r2SCAN+rVV10 gives La5Bi4S (space group Immm) a Re(ε) at 633 nm of 9.5 and an imaginary permittivity ε″ at 633 nm of 9.3. r²SCAN gives monoclinic RhIrGe2 (space group P2_1/m, #11) a Re(ε) at 633 nm of 8.6 and an imaginary permittivity ε″ at 633 nm of 16. r²SCAN predicts that CaPtInGa (space group Cmc21) has a Re(ε) at 633 nm of -2.9 and an imaginary permittivity ε″ at 633 nm of 15. r²SCAN gives α-ZrSi (space group Pnma) a Re(ε) at 633 nm of 0.90 and an imaginary permittivity ε″ at 633 nm of 19. r²SCAN gives orthorhombic Sc2PtAu (space group Pmc2_1, #26) a Re(ε) at 633 nm of 0.58 and an imaginary permittivity ε″ at 633 nm of 16. r²SCAN gives tetragonal CaAuZnAl2 (space group I4mm, #107) a Re(ε) at 633 nm of -5.7 and an imaginary permittivity ε″ at 633 nm of 18. r²SCAN predicts that orthorhombic SrIn4Ge2 (space group Cmmm, #65) has a Re(ε) at 633 nm of -17 and an imaginary permittivity ε″ at 633 nm of 27. r²SCAN gives orthorhombic Hf2NbVGe2 (space group Immm, #71) a Re(ε) at 633 nm of -0.57 and an imaginary permittivity ε″ at 633 nm of 23. r²SCAN gives cubic ScCoGa3 (space group Pm-3m, #221) a Re(ε) at 633 nm of 6.4 and an imaginary permittivity ε″ at 633 nm of 21. r²SCAN predicts that tetragonal Y2PtCu3Ge4 (space group P-4m2, #115) has a Re(ε) at 633 nm of -3.5 and an imaginary permittivity ε″ at 633 nm of 16. r²SCAN predicts that tetragonal Y2Pt4InGe3 (space group P-4m2, #115) has a Re(ε) at 633 nm of -1.7 and an imaginary permittivity ε″ at 633 nm of 14. r²SCAN gives monoclinic AuAs2 (space group C2/c, #15) a Re(ε) at 633 nm of 13 and an imaginary permittivity ε″ at 633 nm of 15. r²SCAN gives orthorhombic Pd3In2P (space group Cmcm, #63) a Re(ε) at 633 nm of -4.4 and an imaginary permittivity ε″ at 633 nm of 19. r²SCAN gives orthorhombic Ca2Rh3P3 (space group Immm, #71) a Re(ε) at 633 nm of -1.5 and an imaginary permittivity ε″ at 633 nm of 17. r²SCAN predicts that tetragonal BaCa2Au2 (space group I4/mmm, #139) has a Re(ε) at 633 nm of -11 and an imaginary permittivity ε″ at 633 nm of 7.9. r2SCAN+rVV10 predicts that tetragonal Ba2IrAuN (space group P4/mmm, #123) has a Re(ε) at 633 nm of 0.80 and an imaginary permittivity ε″ at 633 nm of 7.7.